Crystal; Symmetry; Case; Method; Remark; Result
4H-SiC; -; (Be(Si)–P(Si)) defect complex, 4H polytype, charge 0, spin 1/2, on the hexagonal site of Si and the quasi-cubic site of Si, about C1 symmetry, nucleus: Si with 4 C at 1.86 to 1.90 Å, 1.86 Å from the atom with the most spin, the 2nd highest in isotropic coupling's size of 3 such; hybrid DFT (HSE06); -; "net spin on the atom (in its Voronoi cell) 0.006 electrons; net s spin on the atom (in its PAW sphere) -0.003 electrons; net p spin on the atom (in its PAW sphere) -0.006 electrons; net d spin on the atom (in its PAW sphere) 0.010 electrons"
baddeleyite-type HfO2; -; (Nb(Hf)–Si(Hf)) defect complex, charge 0, spin 1/2, about C1 symmetry, nucleus: Nb with 7 O at 2.01 to 2.27 Å, part of the defect and with the most spin; hybrid DFT (HSE06); -; "net spin on the atom (in its Voronoi cell) 0.768 electrons; net s spin on the atom (in its PAW sphere) 0.005 electrons; net p spin on the atom (in its PAW sphere) 0.007 electrons; net d spin on the atom (in its PAW sphere) 0.749 electrons"
diamond cubic Si; Fd-3m; Sn on Si's site next to Te on Si's site, charge +1, spin 1/2, about C3v symmetry, nucleus: Te with 3 Si at 2.62 to 2.63 Å and 1 Sn at 2.83 Å, part of the defect, 2.62 Å from the atom with the most spin; hybrid DFT (HSE06); probably depends on the cell's size; "net spin on the atom (in its Voronoi cell) 0.018 electrons; net s spin on the atom (in its PAW sphere) 0.040 electrons; net p spin on the atom (in its PAW sphere) -0.021 electrons; net d spin on the atom (in its PAW sphere) 0.002 electrons"
ordered Hf0.5Zr0.5O2; Pc; (Sr(Hf)–Sr(Hf)) defect complex, polar orthorhombic phase, Hf and Zr in alternate (001) planes, charge -1, spin 1/2, about C1 symmetry, nucleus: Zr with 7 O at 2.03 to 2.38 Å, 2.11 Å from the atom with the most spin; DD-PBE0 on HSE06 geometries; this charge is never the stable one; net spin on the atom (in its Voronoi cell) -0.012 electrons